Calculated properties

formula; system; theory; remark; result
MoSi2 thermal ALD with alternating MoCl4 and SiH3Cl pulses, MoCl4 first, on Si-terminated tetragonal MoSi2(112); doses: 10 Pa for 2 s then 100 Pa for 10 s, with 5 s purges; a mean-field microkinetic model on r2SCAN+rVV10//rev-vdW-DF2 (worse than guessing on published processes); "this model missed its lab check; some by-products' volatility is assumed; saturation is unsure, as dense layers rebuild the surface; self-limited growth, off the film's composition"; "net Mo growth per cycle (300 °C) 0.23 atoms/nm²; net Si growth per cycle (300 °C) 0.20 atoms/nm²"
gaseous Ge(OEt)3; name: triethoxogermanium; ωB97M-V without VV10//ωB97X-D3(BJ); -; dipole moment 0.44 D